First-principles data

BaCrF4 (space group I4/mcm) was studied in r2SCAN+U, where its formation energy equals -3.46 eV/atom.

Within PBE, Li8Pd9Pb3 (space group C2/m) is found to have a formation energy of -0.36 eV/atom.

ZrAlGe (space group Cmcm) was studied in r2SCAN, where its density equals 5.78 g/cm³, its energy above competing phases equals 78 meV/atom, its cohesive energy equals 4.95 eV/atom and its states at Fermi level equals 0.44 per eV per atom.

Within PBE, Cs2CuP (space group Cmcm) is found to have a density of 4.39 g/cm³ and a cohesive energy of 2.39 eV/atom.